1. orthorhombic HfGeSi2O8 (Pmm2), neutral hydrogen in an interstitial position, 24-atom host supercell, chemical potentials taken from the elemental phases: PBEsol E_form 2.01 eV
2. B2 FeCo (Pm-3m), (110) surface, 5.9 Å film: PBEsol DOS near E_F (about ±0.2 eV) 0.774 states/eV per atom, electron spin polarization in an energy window around E_F -50.85 %, maximum local spin moment 2.811 μB
3. LiNbO3-type ZnSnO3: PBE calculated band gap E_g 1.10 eV; vs measured: band gap 3.4 eV
4. TiMoAg2Al4 (P4/mmm), W substituting for Mo, 1 in 4: optB88-vdW DOS near E_F (about ±0.4 eV) 0.642 states/eV per atom, electron spin polarization in an energy window around E_F 10.60 %, total spin magnetic moment of the cell 7.374 μB, maximum local spin moment 0.940 μB
5. orthorhombic ZrTiSi2 (Pmn21): PBE E_f -0.84 eV atom⁻¹
6. tetragonal SrN2 (I4/mmm), neutral strontium vacancy, 24-atom cell, N-rich growth conditions: PBE E_form 0.84 eV
7. hexagonal ZrN (P63/mmc), (10-10) surface plane, 8.2 Å thick film: PBEsol DOS near E_F (about ±0.2 eV) 0.384 states/eV per atom
8. 3R-MoTe2 (R3m): rev-vdW-DF2 calculated band gap E_g 0.74 eV; vs measured: MoTe2 (2H): band gap 1.0 eV (bulk, approximate value)
9. Cs2PdCl4 (P4/mmm): PBEsol a-axis length 7.380 Å, lattice constant c 4.619 Å, ρ 3.393 g/cm3, average nearest-neighbor distance 2.639 Å, mean separation ⟨d⟩ between cesium and its 8 closest neighbors 3.499 Å; vs measured: a = 7.53, c = 4.65 Å (tetragonal, X-ray diffraction), density 3.39 g/cm³ (tetragonal)
10. fluorite-type Al2Cu, (111) surface plane, 16.5 Å thick film: EAM (force field) surface formation energy 1.05 J m⁻²
11. FeCoNi2 (Cm): LAK DOS near E_F (about ±0.4 eV) 0.834 states/eV per atom, electron spin polarization in an energy window around E_F -69.49 %, maximum local spin moment 2.992 μB
12. monoclinic IrCoSi2 (P21), (100) surface plane, 9.2 Å thick film: r2SCAN surface formation energy 2.30 J m⁻²
13. 4H-ZnS (P63mc), As substituting for S (site 1 of 2), 1 in 16: PBEsol (remark: doubtful: the moment doesn't fit the electron count, so bands are partly filled on this k-mesh) calculated largest spacing between adjacent energy levels near the Fermi level 1.443 eV, calculated electronic gap between occupied and empty levels 0.000 eV; vs measured: undoped ZnS (4H, P63mc): band gap 3.85 eV
14. NiZrP2 (P4/nmm): PBE a-axis length 3.612 Å, lattice constant c 8.951 Å, ρ 6.024 g/cm3, average nearest-neighbor distance 2.464 Å, smallest interatomic separation 2.281 Å
15. Cd4S3Se (P3m1): PW91 calculated largest spacing between adjacent energy levels near the Fermi level 0.831 eV, calculated electronic gap between occupied and empty levels 0.831 eV
16. cubic NiO (Fm-3m), (001) surface plane, 8.4 Å thick film: PBE (remark: not the ground state) electron work function 4.40 eV; vs measured: NiO (NaCl type, Fm-3m): work function 5.55 eV
17. hexagonal GeSb2Te4: PBE E_f 0.01 eV atom⁻¹; vs measured: formation enthalpy -79.14 kJ/mol (layered tetradymite-like, 298 K, silver-saturated, extrapolated from 455-505 K, EMF of galvanic cells)
18. orthorhombic BaSr3BiSb (Imm2): SevenNet-0 (machine-learned potential) E_f -0.83 eV atom⁻¹
19. hexagonal TaN (P-62m), (10-10) surface plane, 12.1 Å thick film: PBE electron work function 4.39 eV; vs measured: TaN (phase not stated): work function 4.3 eV (film, approximate, gate metal)
20. rhombohedral Si4GeSn3 (R3m), neutral silicon on the germanium site, 32-atom host supercell, chemical potentials taken from the elemental phases: PBE (remark: doubtful: it includes the strain energy of another functional's geometry) E_form 0.10 eV
21. Li4C2PN3 (Amm2): LDA (remark: doubtful) hole effective mass m_h* harmonically averaged over directions 0.631 m₀
22. rhombohedral InGa3AlP5 (R3m), neutral indium on the phosphorus site (site 3 of 5), calculated in a cell of 40 atoms: PBEsol (remark: doubtful) total spin magnetic moment of the cell 0.222 μB, maximum local spin moment 0.017 μB
23. orthorhombic CoNiGeSi (Pmc21), (010) surface plane, 11.5 Å thick film: LDA electron work function 4.67 eV
24. CsCl-type MgRh (Pm-3m), (110) surface plane, 13.1 Å thick film: PW91 (remark: doubtful: it includes the strain energy of another functional's geometry) surface formation energy 1.50 J m⁻²